## reduced-density amorphous InGaZnO4 (ρ = 4.75 g cm⁻³), In atom (neighbours O at 1.99, 2.03, 2.07 and 2.14 Å; nearest metal Ga at 2.89 Å), defect-free quenched configuration #7
HSE06 ΔSCF on r2SCAN geometries results
remark: not checked against measurements; a learned potential made the glass
core-level In 3d binding-energy shift (relative to its element's mean in the defect-free film): 0.42 eV